formula; symmetry; system; theory; remark; result; measured
K2Zn6O7; P42/mnm; +0.75% biaxial strain in the (100) plane; r²SCAN; doubtful; reciprocal of the direction-averaged inverse hole effective mass 1.439 m0; -
Sc2SbFeO6; Cm; -; PBE; doubtful; reciprocal of the direction-averaged inverse hole effective mass 1.453 m0; -
zincblende GaP; F-43m; +2.4% biaxial strain in the (001) plane; PBE; -; "reciprocal of the direction-averaged inverse hole effective mass 0.177 m0; strain energy 9.158 meV per atom; ⟨σ_∥⟩ (tension positive) 2.953 GPa"; unstrained GaP (sphalerite, F-43m): hole mass 0.67 m_e
Ba2ZrSnO6; P4/mmm; -; PBE; -; reciprocal of the direction-averaged inverse hole effective mass 1.206 m0; -
Sb2S3; C2/m; -; PBE+D3(BJ); -; reciprocal of the direction-averaged inverse hole effective mass 0.409 m0; -
Ga4Br7; R-3m; -; LDA; -; reciprocal of the direction-averaged inverse hole effective mass 1.888 m0; -
HgZn5Te6; Cm; -3% biaxial strain in the (100) plane, other dimensions held; r²SCAN; -; "reciprocal of the direction-averaged inverse hole effective mass 0.232 m0; strain energy 21.23 meV per atom; ⟨σ_∥⟩ (tension positive) -4.019 GPa"; -
GaInO3; R3c; -; LDA; -; reciprocal of the direction-averaged inverse hole effective mass 1.523 m0; -
Pb2ZrTiO6; Pmm2; -2.25% biaxial strain in the (100) plane; LDA; -; reciprocal of the direction-averaged inverse hole effective mass 0.657 m0; -
Cd2Zn3S3Se2; R3m; +1.6% biaxial strain in the (0001) plane, other dimensions held; WC; -; reciprocal of the direction-averaged inverse hole effective mass 0.325 m0; -
NaY3S3TeSe; P-6; -; revPBE; -; reciprocal of the direction-averaged inverse hole effective mass 0.792 m0; -
In2GaAlP4; P-4m2; +0.5% biaxial strain in the (001) plane; PBEsol; -; "reciprocal of the direction-averaged inverse hole effective mass 0.206 m0; strain energy 0.360 meV per atom; ⟨σ_∥⟩ (tension positive) 0.530 GPa"; -
Ta3N5; Imm2; +3% biaxial strain in the (001) plane; LDA; -; "reciprocal of the direction-averaged inverse hole effective mass 1.271 m0; strain energy 32.91 meV per atom; ⟨σ_∥⟩ (tension positive) 15.08 GPa"; -
chalcopyrite MgSiP2; -; +1.6% uniaxial strain along [001], other dimensions held; PBEsol; -; "reciprocal of the direction-averaged inverse hole effective mass 0.336 m0; strain energy 1.242 meV per atom; uniaxial stress (+ tensile, − compressive) 1.250 GPa"; -
TeMoO6; P4/mbm; at 5 GPa; LDA; -; reciprocal of the direction-averaged inverse hole effective mass 1.650 m0; -
PbSnZr2O6; P4/mmm; -; WC; doubtful; reciprocal of the direction-averaged inverse hole effective mass 0.425 m0; -
SnHfSiO6; P2; -3% uniaxial strain along [010]; LDA; doubtful; reciprocal of the direction-averaged inverse hole effective mass 2.977 m0; -
beta-Si3N4; P63/m; +1.5% uniaxial strain along [0001]; PBEsol; -; "reciprocal of the direction-averaged inverse hole effective mass 0.980 m0; strain energy 3.424 meV per atom; uniaxial stress (+ tensile, − compressive) 7.082 GPa"; -
ordered Si0.5Ge0.5; C2/m; -0.75% biaxial strain in the (100) plane; GLLB-SC; -; reciprocal of the direction-averaged inverse hole effective mass 0.152 m0; -
CsRbSc2Se4; C2/m; -1.5% uniaxial strain along [001]; PBE; -; "reciprocal of the direction-averaged inverse hole effective mass 0.388 m0; strain energy 1.195 meV per atom; uniaxial stress (+ tensile, − compressive) -0.845 GPa"; -
Y2AgCuCl8; P-4; -; PW91; doubtful; reciprocal of the direction-averaged inverse hole effective mass 3.736 m0; -
SnSi2CO8; P-4m2; -; LDA; doubtful; reciprocal of the direction-averaged inverse hole effective mass 1.829 m0; -
calcite-type GaBO3; R-3c; -; PBEsol; doubtful; reciprocal of the direction-averaged inverse hole effective mass 1.381 m0; -
emplectite (CuBiS2); -; +3.6% biaxial strain in the (001) plane, other dimensions held; RPBE; -; "reciprocal of the direction-averaged inverse hole effective mass 4.243 m0; strain energy 16.79 meV per atom; ⟨σ_∥⟩ (tension positive) 2.874 GPa"; -
chalcopyrite NaPN2; I-42d; -; PBEsol; doubtful; reciprocal of the direction-averaged inverse hole effective mass 1.512 m0; -
Pb2HfTiO6; P4mm; -; PBE; -; reciprocal of the direction-averaged inverse hole effective mass 0.560 m0; -
MoW3S6Se2; Cm; +1.6% uniaxial strain along [001]; rev-vdW-DF2; -; reciprocal of the direction-averaged inverse hole effective mass 0.668 m0; -
KSrCO3F; P-6m2; +1% biaxial strain in the (0001) plane; GLLB-SC; doubtful; reciprocal of the direction-averaged inverse hole effective mass 2.731 m0; -
ordered Si0.5Sn0.5; R3m; -; PBE; -; reciprocal of the direction-averaged inverse hole effective mass 0.055 m0; -
AlInGa2O6; R3; -; PBEsol; -; reciprocal of the direction-averaged inverse hole effective mass 1.644 m0; -
ordered Hf0.75Zr0.25O2; Pmm2; -; PBE; doubtful; reciprocal of the direction-averaged inverse hole effective mass 1.259 m0; -
Pb4Ge2Se4TeS; Amm2; on the lattice of Pb4Sn2Se4TeS; PBEsol; -; reciprocal of the direction-averaged inverse hole effective mass 0.280 m0; -